{"formula": "6R-calcium disilicide", "sg": "R3̄m, no. 166", "xc": "r²SCAN + Boltzmann transport", "remark": "this method missed its lab check", "phonon-limited resistivity at 295 K (along a) [μΩ cm]": 26.8, "phonon-limited resistivity at 295 K (along c) [μΩ cm]": 28.0, "phonon-limited resistivity at 295 K (averaged over directions) [μΩ cm]": 27.2}
{"formula": "ruthenium metal (Ru)", "xc": "r²SCAN + Boltzmann transport with electron-phonon scattering", "phonon-limited resistivity at 295 K (along a) [μΩ cm]": 7.01, "phonon-limited resistivity at 295 K (along c) [μΩ cm]": 5.39, "phonon-limited resistivity at 295 K (from the conductivity's mean over directions) [μΩ cm]": 6.37, "electron mean free path at 295 K, as ρλ over the phonon-limited resistivity [nm]": 7.24}
{"formula": "cubic InNi₂Sc", "sg": "Fm3̄m, no. 225", "xc": "PBEsol + Boltzmann transport", "remark": "the same calculation in r2SCAN missed its lab check", "phonon-limited resistivity at 295 K [μΩ cm]": 13.9, "phonon-limited resistivity at 373 K [μΩ cm]": 17.8, "phonon-limited resistivity at 673 K [μΩ cm]": 32.6}
{"formula": "rhombohedral Ni₃Mg₂Si", "sg": "R3̄m, no. 166", "xc": "PBEsol + Boltzmann transport", "remark": "the same calculation in r2SCAN missed its lab check", "phonon-limited resistivity at 295 K (along a) [μΩ cm]": 24.7, "phonon-limited resistivity at 295 K (along c) [μΩ cm]": 6.95, "phonon-limited resistivity at 295 K (averaged over directions) [μΩ cm]": 13.3}
{"formula": "δ-AuSn", "sg": "P63/mmc", "xc": "r²SCAN + Boltzmann transport", "remark": "this method missed its lab check", "phonon-limited resistivity at 295 K (along a) [μΩ cm]": 10.6, "phonon-limited resistivity at 295 K (along c) [μΩ cm]": 14.7, "phonon-limited resistivity at 295 K (averaged over directions) [μΩ cm]": 11.7}
{"formula": "TaH2", "sg": "Fm-3m", "xc": "PBEsol + Boltzmann transport with electron-phonon scattering", "remark": "the same calculation in r2SCAN missed its lab check", "phonon-limited resistivity at 295 K [μΩ cm]": 17.3, "electron mean free path at 295 K, as ρλ over the phonon-limited resistivity [nm]": 4.15}
{"formula": "rock-salt scandium monoselenide", "sg": "Fm3̄m, no. 225", "xc": "r²SCAN + Boltzmann transport with electron-phonon scattering", "remark": "this method missed its lab check; the lattice has imaginary phonons at 295 K in one or more functionals; the mean free path is too short for Boltzmann transport to be reliable; the phonons aren't converged", "phonon-limited resistivity at 295 K [μΩ cm]": 68.6, "electron mean free path at 295 K, as ρλ over the phonon-limited resistivity [nm]": 1.39}
{"formula": "elemental silver (Ag)", "xc": "RPBE + Boltzmann transport with electron-phonon scattering", "phonon-limited resistivity at 295 K [μΩ cm]": 2.15, "electron mean free path at 295 K, as ρλ over the phonon-limited resistivity [nm]": 41.4}